First-principles data

C on Si's site next to a vacancy of O in α-quartz SiO2 (P3221) (net spin 0 μB at charge 0 and 1 μB at charge -1, in a metastable form at charge 0) was studied in HISS (remark: it has rearranged away from the named sites; such values missed their lab check), where its Franck–Condon relaxation energy in charge state 0 after a vertical transition from charge state -1 equals 1.66 eV, its Huang–Rhys factor S for relaxation in charge state 0 from the geometry of charge state -1 equals 43, its ħω_eff, charge state q = 0, along the 0/-1 configuration coordinate equals 33 meV, its Franck–Condon relaxation energy in charge state -1 after a vertical transition from charge state 0 equals 1.75 eV, its Huang–Rhys factor S for relaxation in charge state -1 from the geometry of charge state 0 equals 39 and its ħω_eff, charge state q = -1, along the 0/-1 configuration coordinate equals 39 meV.